Simulation summary

According to PBE0-D3(BJ)//ωB97X-D3(BJ), gaseous FeI(CO)2 (name: dicarbonyliodoiron) (remark: not checked against measurements; probably a little low, as the bonds to iodine come out too short) has a vertical electron affinity of 1.67 eV and an anion vertical detachment energy of 2.61 eV.

At the ωB97M-V//ωB97X-D3(BJ) level, gaseous Ta(NEt)I3 (name: (ethylimido)triiodotantalum) (remark: not checked against measurements; probably a little low, as the bonds to iodine come out too short) shows a vertical electron affinity of 1.49 eV and an anion vertical detachment energy of 2.06 eV.

At the ωB97M-V//ωB97X-D3(BJ) level, gaseous SrI2 (name: strontium diiodide) (remark: not checked against measurements; probably a little low, as the bonds to iodine come out too short) shows a vertical electron affinity of 0.94 eV and an anion vertical detachment energy of 1.26 eV.

According to ωB97M-V//ωB97X-D3(BJ), gaseous W(CO)(NH3) (name: ammine(carbonyl)tungsten) (remark: not checked against measurements; spin-contaminated) has a vertical electron affinity of 0.24 eV, an adiabatic electron affinity of 0.42 eV and an anion vertical detachment energy of 0.55 eV.

According to r²SCAN-D4//ωB97X-D3(BJ), gaseous CrCp (name: (cyclopentadienyl)chromium) (remark: not checked against measurements) has a vertical electron affinity of 1.06 eV, an adiabatic electron affinity of 1.11 eV and an anion vertical detachment energy of 1.26 eV.

At the PBE0-D3(BJ)//ωB97X-D3(BJ) level, gaseous WO2I2 (name: diiododioxotungsten) (remark: not checked against measurements; probably a little low, as the bonds to iodine come out too short) shows a vertical electron affinity of 1.98 eV and an anion vertical detachment energy of 2.81 eV.

According to PBE0-D3(BJ)//ωB97X-D3(BJ), gaseous PtMe (name: methylplatinum) (remark: not checked against measurements; includes a large, rough spin-orbit shift) has a vertical electron affinity of 1.35 eV, an adiabatic electron affinity of 1.39 eV and an anion vertical detachment energy of 1.38 eV.

According to CCSD(T)//ωB97X-D3(BJ), gaseous IrS2 (name: iridium disulfide) (remark: not checked against measurements; lacks the spin-orbit correction) has a vertical electron affinity of 2.77 eV.